Simulation summary

[r²SCAN] PbHg2Pd2Te (space group Cmcm): total magnetic moment per atom = 0.0 μ_B/atom
[r2SCAN+U] NiTi11O24 (space group Immm): total magnetic moment per atom = 0.0 μ_B/atom
[r²SCAN] BiMgCs (space group P63/mmc): total magnetic moment per atom = 0.0 μ_B/atom
[r2SCAN+rVV10] Au5IrRb6Sb4 (space group P2/m): total magnetic moment per atom = 0.0 μ_B/atom